Simulation summary

Task: estimate the RPBE//rev-vdW-DF2 result for the reaction Ru(EtCp)2* → Ru(EtCp)* + (EtCp)* on Ru(0001) precovered with 7.5 CO per nm² (supercell area of 1.59 nm²) (remark: DFT didn't follow the whole path; the reactant is unbound in this method, so this means little).
Answer: transition-state energy relative to the adsorbed reactant 1.52 eV

Task: estimate the r²SCAN+rVV10//rev-vdW-DF2 result for the reaction HCOOH* → CHOH* + O* on Ir(111) precovered with 1.9 (EtCp) per nm² (1.61 nm² cell) (remark: the same calculation in rev-vdW-DF2 missed its lab check on clean surfaces' barriers).
Answer: transition-state energy relative to the adsorbed reactant 0.66 eV and transition-state energy relative to the separately adsorbed products 0.63 eV